{"compound": "SrZnAl2", "space_group": "Cmcm", "method": "r²SCAN", "ε1 at 633 nm": 0.48, "imaginary part of the relative permittivity at 633 nm": 26}
{"compound": "YZr2Rh", "space_group": "Immm", "method": "r²SCAN", "unscreened free-carrier plasma energy ħω_p [eV]": 4.26, "smallest eigenvalue of the unscreened plasma frequency tensor [eV]": 3.66, "lowest plasmon excitation energy [eV]": 13.55, "plasmonic figure of merit −ε′/ε″ at 633 nm": 0.18, "αs (opaque sample) [%]": 40, "daylight transmittance of a 10 nm film [%]": 24}
{"compound": "CsFe2P5O16", "space_group": "Pc", "method": "r2SCAN+U", "separation of the two highest valence bands in the VBM spin channel [eV]": 0.02}
{"compound": "Rb2KUCl8", "space_group": "P2/m", "method": "r2SCAN+U shifted to the HSE06 gap", "index of refraction at 589 nm for light polarized 34° from the c-axis": 1.70, "refractive index for 589 nm light polarised at an angle of 35° to the a-axis": 1.85, "nb(589 nm)": 1.88}
{"compound": "MgTeO4", "space_group": "P21/c", "method": "HSE", "calculated min. direct gap [eV]": 3.30, "calculated energy gap including spin-orbit interaction [eV]": 3.31, "calculated SOC-corrected minimum direct gap [eV]": 3.31}
{"compound": "SrCu3Zn", "space_group": "Imma", "method": "r²SCAN", "CIELAB lightness L*": 85, "CIE a*": -2, "CIELAB b*": 8, "CIELAB chroma C*": 8}
{"compound": "Cd2(C4O4)(OH)2", "space_group": "Pbca", "method": "r2SCAN+rVV10", "inverse volume compressibility [GPa]": 55.4}
{"compound": "Sc2Co3In9", "space_group": "Cmcm", "method": "r²SCAN", "Co–In nearest-neighbor distance [angstrom]": 2.61, "Sc–In nearest-neighbor distance [angstrom]": 3.04}
{"compound": "KCeAuSe3", "space_group": "Cmcm", "method": "r2SCAN+rVV10", "mean atomic volume [Å3/atom]": 27}
{"compound": "Tl2UF8", "space_group": "I4/mmm", "method": "r²SCAN", "density-of-states mass of conduction electrons [m_0]": 24, "electron effective density of states (Nc) at 300 K [cm⁻³]": 3e+21, "energy difference between the first and second conduction bands [eV]": 0.00, "effective mass of a hole (m*h) [m_0]": 1.5, "hole density-of-states effective mass [m_0]": 2.3, "effective density of states at the valence band edge at 300 K [cm⁻³]": 8.8e+19}
{"compound": "Ni3P2", "space_group": "C2/m", "method": "r²SCAN", "elastic constant C44 [GPa]": 63.3, "elastic constant C55 [GPa]": 78.2, "elastic constant C66 [GPa]": 91.7, "elastic constant C15 [GPa]": -48.3, "elastic constant C25 [GPa]": -8.1, "elastic constant C35 [GPa]": -34.8}
{"compound": "Sm3Ru2Ge4", "space_group": "C2/m", "method": "r²SCAN", "unscreened free-carrier plasma energy ħω_p [eV]": 2.79, "smallest eigenvalue of the unscreened plasma frequency tensor [eV]": 1.97, "lowest plasmon excitation energy [eV]": 15.96, "αs (opaque sample) [%]": 48, "daylight transmittance of a 10 nm film [%]": 29, "width of the hyperbolic frequency range [eV]": 0.00}
{"compound": "La2BiSe", "space_group": "R-3m", "method": "r2SCAN+rVV10", "mean Bader effective charge QB of La [e]": 1.55, "mean Bader effective charge QB of Bi [e]": -1.60, "mean Bader effective charge QB of Se [e]": -1.49}
{"compound": "La8Sb3Te4Se", "space_group": "R-3m", "method": "r2SCAN+rVV10", "ε2 at 3 eV excluding the intraband (Drude) term": 7.0, "ε2 at 5 eV excluding the intraband (Drude) term": 8.9}
{"compound": "Au2ZnAl", "space_group": "P4mm", "method": "r²SCAN", "reflectivity at 450 nm [%]": 64, "reflectivity at 550 nm [%]": 60, "reflectivity at 633 nm [%]": 64, "reflectivity at 650 nm [%]": 66}
{"compound": "Hf3Zn7Al2", "space_group": "R-3m", "method": "r²SCAN", "Drude plasma energy ħΩ_p [eV]": 2.96, "root-mean-square Fermi velocity [×10⁵ m/s]": 3.89, "figure of merit ρ0λ [×10⁻¹⁶ Ω m²]": 24.4, "minimum plasma energy ħω_p [eV]": 2.75, "largest principal plasma frequency [eV]": 3.06, "resistivity scaling figure of merit ρλ for the best axis [×10⁻¹⁶ Ω m²]": 22.9}
{"compound": "Zr2AsTe", "space_group": "P63/mmc", "method": "r²SCAN", "unscreened free-carrier plasma energy ħω_p [eV]": 3.87, "smallest eigenvalue of the unscreened plasma frequency tensor [eV]": 2.83, "lowest plasmon excitation energy [eV]": 18.09, "αs (opaque sample) [%]": 49, "daylight transmittance of a 10 nm film [%]": 37, "width of the hyperbolic frequency range [eV]": 0.00}
{"compound": "Y2PdAl", "space_group": "P4/mmm", "method": "r²SCAN", "absorption cross section per particle volume (C_abs/V) for a small sphere immersed in water, 400 to 700 nm [μm²/μm³]": 19, "absorption cross section per particle volume (C_abs/V) for a small sphere immersed in water, 700 to 1350 nm [μm²/μm³]": 6.0}
{"compound": "La6FeBr10", "space_group": "P41", "system": "57Fe Mössbauer spectrum", "method": "r2SCAN+rVV10", "Fe isomer shift δ (vs. α-Fe) [mm/s]": -0.57, "ΔEQ(Fe) [mm/s]": 2.89, "electric field gradient Vzz at Fe [×10²¹ V/m²]": 17.3, "EFG asymmetry (Fe)": 0.08}
{"compound": "CsNpV2O8", "space_group": "C2/m", "method": "r2SCAN+U", "local magnetic moment on Np [μ_B]": 1.76}
{"compound": "Ba4O3F2", "space_group": "C2/m", "method": "r²SCAN", "number of 5p electrons per barium atom in filled states": 5.9, "centre of gravity of the occupied Ba 5p states with respect to the top of the valence band [eV]": -10.95, "number of 2p electrons per oxygen atom in filled states": 5.5, "centre of gravity of the occupied O 2p states with respect to the top of the valence band [eV]": -0.60, "number of 2p electrons per fluorine atom in filled states": 5.8, "centre of gravity of the occupied F 2p states with respect to the top of the valence band [eV]": -4.02}
{"compound": "BaCrSn2Cl8", "space_group": "P-1", "method": "r2SCAN+U+rVV10", "net magnetic moment μ [μ_B/atom]": 0.0}
{"compound": "Na3Bi(BO3)(PO4)", "space_group": "P21/m", "method": "r²SCAN", "average atomic basin volume of sodium from Bader analysis [Å³]": 9.0, "average atomic basin volume of bismuth from Bader analysis [Å³]": 19.0, "average atomic basin volume of boron from Bader analysis [Å³]": 1.8, "average atomic basin volume of phosphorus from Bader analysis [Å³]": 2.9, "average atomic basin volume of oxygen from Bader analysis [Å³]": 17.4}
{"compound": "FeNi12Al3", "space_group": "P4/mmm", "method": "r²SCAN", "formation enthalpy [eV/atom]": -0.4}